Task: estimate the G0W0@ωB97X-D3(BJ)//ωB97X-D3(BJ) result for gaseous HfCl3(OCH2CF3) (name: trichloro(2,2,2-trifluoroethoxo)hafnium) (remark: not checked against measurements).
Answer: vertical ionization energy from occupied level 13 (counted from the HOMO, degenerate levels as one) 17.4 eV, vertical ionization energy from occupied level 14 (counted from the HOMO, degenerate levels as one) 17.5 eV, vertical ionization energy from occupied level 15 (counted from the HOMO, degenerate levels as one) 19.7 eV, vertical ionization energy from occupied level 16 (counted from the HOMO, degenerate levels as one) 20.7 eV, vertical ionization energy from occupied level 17 (counted from the HOMO, degenerate levels as one) 22.9 eV and vertical ionization energy from occupied level 18 (counted from the HOMO, degenerate levels as one) 24.8 eV

Task: estimate the LAK on r2SCAN geometries result for an O atom (bonded to 2 In and 2 Ga at 1.99 to 2.32 Å) in amorphous indium gallium zinc oxide with an atomic ratio of In:Ga:Zn = 3:1:1 (pristine, quenched model 8) (remark: such values missed their lab check; a learned potential made the glass).
Answer: ¹⁷O C_Q -2.36 MHz

Task: estimate the r2SCAN meta-GGA result for He migration by the interstitial mechanism in Ti5Si3 (space group P63/mcm) (remark: not checked against measurements).
Answer: E_m along [001] (no ZPE) 0.37 eV and [001] migration barrier ΔE_mig including zero-point vibrational energy (ZPVE) 0.31 eV

Q: What does r2SCAN ΔSCF on r2SCAN+rVV10 geometries give for a Si atom (bonded to F and 3 C) of intact adsorbed SiMe3F on hydroxylated (-111) face of monoclinic-phase HfO2 bearing 2.3 terminal and 2.3 bridging OH groups per square nanometer (at a coverage of 0.76/nm²) (remark: not checked against measurements; at best metastable, as a reacted form is lower)?
A: The core-level Si 2p3/2 binding-energy shift (relative to Si bonded to F and 3 C in gaseous SiMe3F) is 0.04 eV, the initial-state part of the Si 2p3/2 shift (relative to Si bonded to F and 3 C in gaseous SiMe3F) is 1.10 eV and the final-state (screening) part of the Si 2p3/2 shift (relative to Si bonded to F and 3 C in gaseous SiMe3F) is -1.06 eV.